Computed values

r²SCAN predicts that calcium titanium iridium oxide (CaTiIrO6) (P-31c) has a largest local spin moment inside an integration sphere of 1.13 μ_B.

r2SCAN+U predicts that Na2Cu2B12O21 (C2/c) has a largest local spin moment inside an integration sphere of 0.74 μ_B and an energy of the lowest competing magnetic order relative to the lowest altermagnetic order of -11 meV per magnetic atom.

r2SCAN+rVV10 predicts that LiCrP2S7 (C2) has a largest local spin moment inside an integration sphere of 2.70 μ_B.

r²SCAN gives the Ti-Mo-Co compound Ti6MoCo (I4/mmm) a largest local spin moment inside an integration sphere of 1.24 μ_B.

r2SCAN+U predicts that iron rhodium iridium oxide (FeRh2IrO8) (Cmmm) has a largest local spin moment inside an integration sphere of 3.90 μ_B.

r²SCAN predicts that the Ti-Sn compound Ti5Sn (Cmmm) has a largest local spin moment inside an integration sphere of 0.98 μ_B.

r²SCAN gives the La-Fe-In compound La4FeIn (Immm) a largest local spin moment inside an integration sphere of 2.22 μ_B.

r2SCAN+rVV10 gives PuOI (P4/nmm) a largest local spin moment inside an integration sphere of 4.37 μ_B.